MACE-MPA-0 (machine-learned potential) predicts that neutral interstitial C (C_{i}) in SnGe2C in P-6m2, hexagonal (32-site supercell, all Δμ = 0 relative to the elemental phases) has a ΔEf of 1.67 eV. PET-OMat-S (machine-learned potential) predicts that a neutral S vacancy in Y2TeS in P63/mmc (32-atom cell, from the pure elements) has a ΔEf of 4.66 eV.